DFT results

Formula; System; Functional; Maximum restoring force on SiCl3 [eV/Å]; Outward z-displacement of SiCl3 at the point of maximum force [Å]; Emission angle θ with respect to the surface normal as the SiCl3 comes clear [degrees]; Lateral kinetic energy of SiCl3 as it clears the surface [eV]; KE_rot + KE_vib of SiCl3 as it clears the surface [eV]; Lattice kinetic energy as the departing SiCl3 clears the slab [eV]
dimerized Si0.5Ge0.5(100) (2×1) precovered with one H per dimer atom and loaded with an additional 4.9 HCl per nm²; recoil ejection of SiCl3 from the surface, kick along the outward normal to the group SiCl3 as a whole, which has 1 Si-Ge bond to the surface and whose Si lies 1.18 Å below the highest atom, 1.22 nm² cell at 0 K, one trajectory after a recoil of 3.918 eV; r2SCAN molecular dynamics; 1.96; 0.800; 7; 0.00; 0.09; 0.53